Computed values

1. α-cristobalite SiO2(101) with 4.9 single silanols per nm², band of the torsion of OH bonded to Si (one mode per cell) at the reacting site after the step Zn-O-H* + Hf(NMe2)4 → Zn-O-Hf(NMe2)3* + HNMe2 (earlier: ZnMe2 binds at O-H and loses Me as CH4, then H2O replaces the grafted group's Me with OH, releasing CH4), 1.6 nm² cell: rev-vdW-DF2 (remark: such values missed their lab check in r2SCAN+rVV10; the product may have lower forms) harmonic wavenumber 917 cm-1
2. surface dissociation step CH2NHC* + * → CHNHC* + H* on Co/Si-terminated CoSi2(110): optB88-vdW//rev-vdW-DF2 (remark: not checked against measurements) reaction energy (each species adsorbed separately) 0.13 eV